DFT results

formula, space group, functional, minimum optical phonon frequency ω_min at the Γ point (imaginary modes negative) [cm⁻¹]
Sb2STe2, R-3m, rVV10, 40.49
Fe2CoPd3, P4/mmm, EAM (force field), 81.77
AuInSb, F-43m, PET-OMat-S (machine-learned potential), 66.23
LaPdNiSb2, P4/nmm, PET-OMat-S (machine-learned potential), 31.41
Ge5Te6, C2/m, PET-OMAD-S (machine-learned potential), -26.81
La3Ir7Rh2, R-3m, PBEsol, 54.72
Pd6Ge2As, P-62m, PET-OMat-S (machine-learned potential), 74.72
Cs2SbOF5, I4mm, PBEsol, 28.02
Mn2FeCo, I4/mmm, MEAM (force field), 158.1
Ca8PN4, F-43m, PET-OMat-S (machine-learned potential), -54.40
YZr3C2S2, P3m1, PBEsol, 98.32
LaCoZn, P-62m, PBEsol, 63.83
Zr4CrZn3, P4/mmm, r2SCAN, 56.55
CdZn3Se2Te2, R3m, PET-OMat-S (machine-learned potential), 29.67
Zr4NiBi2, I4/mcm, PBEsol, 62.02
Mg3Ir2Ag, P4/mmm, PBEsol, 87.38
Ti2Mo2N3, I4/mmm, SevenNet-l3i5 (machine-learned potential), -54.14
In2AuCoSb2, R-3m, PET-OMat-S (machine-learned potential), 55.47
Pt4Ni5, I4/mmm, EAM (force field), 88.87
CaIrCoSi2, I-4m2, r2SCAN, 179.9
Y2CuAl3, P6_3/mmc, SevenNet-l3i5 (machine-learned potential), 77.74
Zr2Sn, I4/mmm, PET-MAD-S 1.6 (machine-learned potential), 149.5
Bi2SeO6, Ccce, PBEsol, 56.05
TiTa2Mo3, P4/mmm, EAM (force field), 83.51